compound; symmetry; method; density of electronic states g(E) within roughly 0.2 eV on either side of the Fermi level [states/eV per atom]; mean Fermi velocity ⟨v_F⟩ [10⁵ m/s]
SnSeTe; P3m1; LDA (VWN); 0.527; 7.185